Computed values

crystal; space group; system; functional; remark; result
orthorhombic Sr4Zr3O10; #42; -; r2SCAN; -; net magnetic moment 0.00 μB per atom
(001)-oriented tetragonal Zr2As3Se surface; #99; -; PBEsol; -; surface energy 0.68 J/m²
orthorhombic La2Pt3Si; #25; -; r2SCAN; -; volume 22.4 Å³ per atom
monoclinic strontium pyroborate; #14; -; G0W0@r²SCAN (with r²SCAN's spin-orbit coupling added); -; "calculated least direct gap by G0W0 with spin-orbit coupling 7.35 eV; calculated excess of the least direct gap over the band gap by G0W0 with spin-orbit coupling 0.00 eV"
monoclinic ZnSnSbP; #9; -; r²SCAN+rVV10; -; "density 5.31 g/cm³; energy above competing phases 24 meV/atom; cohesive energy 3.02 eV/atom"
orthorhombic Mn2Pt5Ge; #65; -; r2SCAN; -; "density 16.06 g/cm³; energy above competing phases -1 meV/atom; cohesive energy 5.42 eV/atom; states at Fermi level 0.18 per eV per atom"
(111)-oriented tetragonal Nb5Ga3 surface; #140; -; r2SCAN; -; work function 4.18 eV
Cd2ZnSe3; Cc; -; a search for surface states (r²SCAN+rVV10); may differ on a face or cut of like energy; calculated semilocal surface band gap 1.22 eV
tetragonal Zn4SeS3; #121; -; r2SCAN; -; mean electron effective mass 0.18 electron masses
orthorhombic AuP; #74; -; HSE06; -; calculated band gap 0.99 eV
LaPt3As; P4/nmm; (101) surface; r²SCAN+rVV10; -; surface energy 1.38 J/m²
orthorhombic Sr2Ni; #62; -; r2SCAN; -; calculated band gap 0.00 eV
(10-10)-oriented trigonal vanadium(V) oxide surface; #164; -; r²SCAN+U; -; adsorption energy of H on an anion -0.58 eV
LiBaP; P63/mmc; -; the study of doping limits (r²SCAN+rVV10, against HSE06's band edges); -; "n-type doping limit below the conduction-band bottom -0.24 eV; p-type doping limit above the valence-band top -0.24 eV; lower doping limit -0.24 eV"
hexagonal Eu5Zr3S12; #189; -; r2SCAN; -; share of the equilibrium shape on {0001} 0.0 %
hexagonal Sc2Ni3Si; #194; -; r2SCAN; -; "density 5.98 g/cm³; energy above competing phases -37 meV/atom; cohesive energy 5.18 eV/atom; states at Fermi level 0.45 per eV per atom"